monoclinic-phase HfO2 (-111), bare prior to replacing O with 2 Cl (5.3 per square nanometre), recoil ejection of HfCl3 from the surface, single trajectory, 1.694 eV kick to the whole HfCl3 group along the outward normal (3 Hf-Cl surface bonds, Hf 1.59 Å below the topmost atom), 1.31 nm² cell at 0 K, fragment taken as the kicked atoms with the ligands they carried, less any lost on the way / r2SCAN molecular dynamics (remark: may be off, as the trajectory didn't conserve energy well) / normal-component kinetic energy of the leaving fragment at 53.04 fs 1.00 eV / normal-component kinetic energy of the leaving fragment at 155.04 fs 0.11 eV / normal-component kinetic energy of the leaving fragment at 371.03 fs 0.10 eV / normal-component kinetic energy of the leaving fragment at 572.03 fs 0.09 eV